Computed values

formula & space group & theory & remark & E_f [eV per atom] \\
\hline
CuAlCOCl4 & P-1 & r2SCAN+rVV10 & doubtful: it includes the strain energy of another functional's geometry & -1.26 \\
Cs2GeCl2Br2 & I4/mmm & SevenNet-0 (machine-learned potential) & - & -1.54 \\
Ba2Ag5BiSe2S4 & C2/m & GGA-PBEsol & - & -0.74 \\
SnTaNbS4O2 & Cm & SevenNet-0 (machine-learned potential) & - & -1.34 \\